crystal, theory, remark, activation energy for adatom hopping along the easiest direction [eV]
one Cu ad-atom on Cu(111) covered by 1.0 ML of pseudomorphic Pd, RPBE, "not checked against measurements; the adatom is metastable, as it's lower once it enters or rearranges the surface; the adatom is partly embedded, or the surface buckles under it; the added element's arrangement is assumed", 0.047